Compound	Symmetry	Method	Specific surface energy [J m-2]
Pd6Zn5(107) surface	I4/mmm	DFT-r2SCAN	1.53